{"compound": "Sc5TiNi6", "space_group": "Immm", "method": "r²SCAN", "bare Drude plasma energy [eV]": 5.04, "unscreened plasma energy (minimum over polarisation directions) [eV]": 4.46, "first (lowest) plasmon energy [eV]": 13.64, "LSPR quality factor −ε′/ε″ (λ = 633 nm)": 0.01, "solar absorptance of an opaque sample [%]": 42, "light transmittance τ_v of a 10 nm layer [%]": 43}
{"compound": "Sn6As2TeS3", "space_group": "C2/m", "method": "r2SCAN+rVV10", "bare Drude plasma energy [eV]": 3.23, "unscreened plasma energy (minimum over polarisation directions) [eV]": 2.64, "first (lowest) plasmon energy [eV]": 16.11, "solar absorptance of an opaque sample [%]": 44, "light transmittance τ_v of a 10 nm layer [%]": 16, "hyperbolic bandwidth [eV]": 0.00}